Simulation summary

formula & case & method & remark & electronic DOS g(E_F) [states/eV per atom] \\
\hline
delta1-MoN & (11-20) face, 5.7 Å thick layer & PBE & doubtful & 0.416 \\